First-principles data

[DFT-PBEsol] S_Cu at the (211) twin boundary in θ-CuAl2, one impurity atom per 0.74 nm² (remark: not checked against measurements; the solute relaxes over 1 Å off that site): segregation energy from a substitutional site in bulk CuAl2 (negative if bound) (most stable site) = -0.59 eV